With r2SCAN on HSE06 geometries, we obtain for substitutional Li on the Al site complexed with substitutional Ge on the Al site (LiAl–GeAl) in aluminium nitride (charge +1, spin 1, about C1 symmetry, nucleus: Al with 4 N at 1.87 to 1.89 Å, 1.89 Å from the atom with the most spin, mean of 2 alike) (remark: the ground state is unsure; the isotropic part lacks core polarization) an isotropic ²⁷Al hyperfine coupling a of -12.8 MHz and an axial ²⁷Al hyperfine coupling b (A∥ = a + 2b) of 0.48 MHz.
With PBEsol on HSE06 geometries, we obtain for Ta at an interstitial site (Ta_i) in alpha-aluminium oxide [#167] (charge +2, spin 1/2, about Ci symmetry, nucleus: Al with 6 O at 1.77 to 2.22 Å, 2.33 Å from the atom with the most spin, mean of 2 alike) (remark: this charge is never the stable one; the isotropic part lacks core polarization) an isotropic ²⁷Al hyperfine coupling a of -22.8 MHz and an axial ²⁷Al hyperfine coupling b (A∥ = a + 2b) of -0.71 MHz.